Calculated properties

According to HSE06+D3(BJ), an I substitutional on Se (next to 1 In) in yttrium indium selenide (YInSe3) (space group #160) (1 in 21) (remark: doubtful: it includes the strain energy of another functional's geometry) has a substitutional energy of 0.4 eV.
At the r²SCAN level, a Pt substitutional on Te (site 3 of 5) in gallium telluride (Ga7Te10) (space group #155) (1 in 20) shows a substitutional energy of 1.0 eV.
At the MACE-MPA-0 (machine-learned potential) level, Pt substituting for Ni (6-fold site) in La7Ni16 (space group Fmm2) (1 in 32) shows a substitutional energy of -1.3 eV.
At the r²SCAN level, a Ti substitutional on Pu in intermetallic PuPt2 (space group #227) (1 in 8) shows a substitutional energy of 0.7 eV.
According to LDA, a Se substitutional on O (site 4 of 4) in BaH2O7Br2 (space group #15) (1 in 14) (remark: doubtful: it includes the strain energy of another functional's geometry) has a substitutional energy of 2.9 eV.
At the rVV10 level, a Se substitutional on S (site 4 of 10) in hafnium zirconium niobium sulfide (Hf2Zr2NbS10) (space group #156) (1 in 30) shows a substitutional energy of 0.6 eV.
According to optB88-vdW, a Fe substitutional on Co in intermetallic ScCoSn4 (space group #69) (1 in 4) (remark: doubtful: it includes the strain energy of another functional's geometry) has a substitutional energy of 0.2 eV.
At the PET-OMAD-S (machine-learned potential) level, a Mg substitutional on Sc in intermetallic BaSc2Pt2 (space group #139) (1 in 10) shows a substitutional energy of 0.2 eV.
At the HSE06 level, an As substitutional on Se (site 2 of 3) in ZrMoSe3Te (space group #156) (1 in 12) (remark: doubtful: it includes the strain energy of another functional's geometry) shows a substitutional energy of 1.4 eV.
At the HSE06 level, Al substituting for Si in Hf2Si (space group I4/mcm) (1 in 8) shows a substitutional energy of 1.4 eV.
At the LDA level, a Te substitutional on Se in Ti3NSe (space group #63) (1 in 6) (remark: doubtful: it includes the strain energy of another functional's geometry) shows a substitutional energy of 1.7 eV.
According to r²SCAN, F substituting for O (site 2 of 2) in LiLa2AuO2Te2 (space group P-4m2) (1 in 8) has a substitutional energy of 0.6 eV.
At the HSE06 level, a Zn substitutional on Ti in ilmenite-type magnesium titanate (1 in 8) (remark: doubtful: it includes the strain energy of another functional's geometry) shows a substitutional energy of 10.3 eV.
According to HSE06, a Pb substitutional on Si (site 1 of 4) in Si2CGe (space group #26) (1 in 16) (remark: doubtful: it includes the strain energy of another functional's geometry) has a substitutional energy of 2.3 eV.
At the MACE-MPA-0 (machine-learned potential) level, an As substitutional on Ge in calcium zinc aluminum germanide (Ca3ZnAl3Ge2) (space group #157) (1 in 6) shows a substitutional energy of -0.7 eV.
According to MACE-MPA-0 (machine-learned potential), Cd substituting for V in V2Cl3Br3 (space group P-62m) (1 in 6) (remark: doubtful: it includes the strain energy of another functional's geometry) has a substitutional energy of 1.1 eV.